Computed values

- polar orthorhombic (Pca21) ZrO2 with Sr on 3.12% of the cation sites and compensating vacancies on 1.56% of the O sites, (111) film at +2% biaxial strain, one quasi-random Zr31SrO63 cell: r2SCAN+rVV10 density 5.832 g/cm³, effective polar phonon frequency 279 cm-1